Simulation summary

Ba1 Hf1 O9 Si3 (P-6c2), Al_Hf center / r²SCAN with HSE06 band edges (remark: further charges may be stable) / transition level above valence band (0/-1): 1.83 eV / transition level below conduction band (0/-1): 4.65 eV
AgCuAl2O4 (P-6m2), Er on Ag's site / hybrid DFT (HSE06) (remark: further charges may be stable; 4f levels left out) / transition level above valence band (+2/+1): 0.96 eV / transition level below conduction band (+2/+1): 1.38 eV / transition level above valence band (+1/0): 1.50 eV / transition level below conduction band (+1/0): 0.84 eV
β-trisilicon tetranitride, V_N-O_N complex / PBE0 (remark: O_N–v_N(+4) may not be converged; at or just beyond a band edge in HSE06) / transition level above valence band (+4/+2): 0.30 eV / transition level below conduction band (+4/+2): 6.23 eV
Mg2 S4 Se1 Zn3 (I-4m2), Al_Zn center, crystallographic site 2a located at 0, 0, 0 / DD-RSH-CAM / transition level above valence band (+1/0): 4.20 eV / transition level below conduction band (+1/0): 0.05 eV
Al1 As3 Sr3 (Cmce), As_Al center / r²SCAN+rVV10 with HSE06 band edges / transition level above valence band (-1/-2): 1.35 eV / transition level below conduction band (-1/-2): 0.23 eV
N2 O1 Zr2 (P1), Al_Zr center, crystallographic site 1a located at 0.79, 0.32, 0.04 / r²SCAN with HSE06 band edges / transition level above valence band (0/-1): 0.60 eV / transition level below conduction band (0/-1): 2.05 eV
beta-plumbous oxide, Cl_O center / r²SCAN+rVV10 with HSE06 band edges (remark: further charges may be stable) / transition level above valence band (+1/-1): 2.95 eV / transition level below conduction band (+1/-1): 0.01 eV
As2 O6 Sr1 (P-31m), V_O center / r²SCAN with HSE06 band edges / transition level above valence band (-1/-2): 4.77 eV / transition level below conduction band (-1/-2): 0.82 eV
Mg2CdSe3 (Cc), Li on Cd's site / DD-RSH-CAM (remark: further charges may be stable) / transition level above valence band (+1/-1): 0.94 eV / transition level below conduction band (+1/-1): 2.73 eV
Al1 O6 Y3 (Cmc2_1), F_O center, Wyck. 8b, frac. coords. 0.16 0.02 0.27 / r²SCAN with HSE06 band edges (remark: further charges may be stable) / transition level above valence band (+1/0): 5.01 eV / transition level below conduction band (+1/0): 1.06 eV
CaHfS3 (Pnma), Cl on S's site, site 4c at 0.47 0.25 0.62 / r²SCAN with HSE06 band edges / transition level above valence band (+1/0): 2.33 eV / transition level below conduction band (+1/0): 0.01 eV
Au3 Bi4 Y3 (I-43d), Mg_Y center / r²SCAN+rVV10 with HSE06 band edges / transition level above valence band (0/-1): 0.01 eV / transition level below conduction band (0/-1): 0.74 eV
LiBO2 (I-42d), Mn on Li's site / r²SCAN with HSE06 band edges (remark: further charges may be stable) / transition level above valence band (+3/+2): 0.28 eV / transition level below conduction band (+3/+2): 8.93 eV / transition level above valence band (+2/+1): 1.88 eV / transition level below conduction band (+2/+1): 7.33 eV / transition level above valence band (+1/0): 6.81 eV / transition level below conduction band (+1/0): 2.41 eV
F1 O17 Pr5 Se3 Si2 (P-1), V_Si center, Wyckoff 2i, at 0.12 0.72 0.38 in direct coordinates / hybrid DFT (HSE06) (remark: 4f levels left out) / transition level above valence band (+3/+2): 1.55 eV / transition level below conduction band (+3/+2): 4.03 eV / transition level above valence band (+2/0): 2.08 eV / transition level below conduction band (+2/0): 3.50 eV / transition level above valence band (0/-2): 2.24 eV / transition level below conduction band (0/-2): 3.34 eV
HgZn3Te4 (Pmn21), Zn vacancy, site 2a at 0 0.83 0.5 / r²SCAN+rVV10 with HSE06 band edges / transition level above valence band (0/-2): 0.40 eV / transition level below conduction band (0/-2): 1.25 eV
aluminium nitride, V_N-Be_Al complex / PBE0 (remark: at or just beyond a band edge in HSE06) / transition level above valence band (-1/-2): 6.03 eV / transition level below conduction band (-1/-2): 0.29 eV
AgBi2Se3Cl (P21/m), Bi vacancy, site 2e at 0.19 0.25 0.93 / hybrid DFT (HSE06) / transition level above valence band (+1/-3): 0.50 eV / transition level below conduction band (+1/-3): 0.60 eV
In2AlN3 (Cmc21), interstitial H / hybrid DFT (HSE06) / transition level above valence band (+1/0): 2.04 eV / transition level below conduction band (+1/0): 0.02 eV
Ag2ZnSnS4 (I-42m), Sb on Sn's site / r²SCAN with HSE06 band edges / transition level above valence band (+1/0): 0.79 eV / transition level below conduction band (+1/0): 0.55 eV / transition level above valence band (0/-1): 1.22 eV / transition level below conduction band (0/-1): 0.13 eV
Cd1 P1 Sb1 Sn1 (Cc), Nb_Sn center / r²SCAN+rVV10 with HSE06 band edges / transition level above valence band (+1/0): 0.12 eV / transition level below conduction band (+1/0): 0.46 eV
Be1 O3 Zn2 (Imm2), H_i center / DD-RSH-CAM (remark: further charges may be stable) / transition level above valence band (+1/-1): 5.02 eV / transition level below conduction band (+1/-1): 0.14 eV
m-zirconium(IV) oxide, Ga_Zr-Cl_O complex / DFT (r2SCAN) / transition level above valence band (0/-2): 4.20 eV
Ag2 Cd1 Ge1 Se3 Te1 (Cm), F_Te center / hybrid DFT (HSE06) / transition level above valence band (+1/0): 0.69 eV / transition level below conduction band (+1/0): 0.01 eV
B1 cadmium monosulfide, H_i center / hybrid DFT (HSE06) / transition level above valence band (+1/0): 1.24 eV / transition level below conduction band (+1/0): 0.00 eV
Se1 Te1 (P1), V_Te center, crystallographic site 1a located at 0, 0, 0 / r²SCAN+rVV10 with HSE06 band edges (remark: further charges may be stable) / transition level above valence band (+2/0): 0.10 eV / transition level below conduction band (+2/0): 0.92 eV / transition level above valence band (0/-2): 0.23 eV / transition level below conduction band (0/-2): 0.78 eV
Ge1 Pd1 S3 (C2/m), H_i center / hybrid DFT (HSE06) / transition level above valence band (+1/-1): 1.94 eV / transition level below conduction band (+1/-1): 0.28 eV
zirconium(IV) molybdate (P-3m1), V_O center / hybrid DFT (HSE06) (remark: further charges may be stable; The perfect crystal gains by a distortion that a defect or a carrier set off in another calculation, so it is probably unstable at 0 K, and these numbers are for the undistorted form) / transition level above valence band (+1/0): 3.57 eV / transition level below conduction band (+1/0): 1.05 eV
β-RbSmMo2O8, Mg on Sm's site / r²SCAN with HSE06 band edges (remark: 4f levels left out) / transition level above valence band (0/-1): 1.62 eV / transition level below conduction band (0/-1): 3.49 eV
zircon-type ScVO4 (I41/amd), Sc on V's site / r²SCAN with HSE06 band edges / transition level above valence band (+4/+3): 0.07 eV / transition level below conduction band (+4/+3): 4.10 eV / transition level above valence band (+3/+1): 1.20 eV / transition level below conduction band (+3/+1): 2.97 eV
carbon (Fd-3m), Mg_C-Be_C complex / hybrid DFT (HSE06) / transition level above valence band (+1/0): 0.36 eV / transition level below conduction band (+1/0): 4.94 eV / transition level above valence band (0/-1): 2.28 eV / transition level below conduction band (0/-1): 3.03 eV / transition level above valence band (-1/-2): 3.17 eV / transition level below conduction band (-1/-2): 2.13 eV
diarsenic triselenide (C2/m), Se_As center, Wyckoff 4i, at 0.12 0 0.43 in direct coordinates / hybrid DFT (HSE06) / transition level above valence band (+1/0): 0.45 eV / transition level below conduction band (+1/0): 0.56 eV / transition level above valence band (0/-1): 0.71 eV / transition level below conduction band (0/-1): 0.30 eV
ordered CdTe0.75S0.25 (Pmn2_1), V_Te center, crystallographic site 2a located at 0, 0.16, 0.62 / hybrid DFT (HSE06) (remark: further charges may be stable) / transition level above valence band (+2/0): 1.08 eV / transition level below conduction band (+2/0): 0.56 eV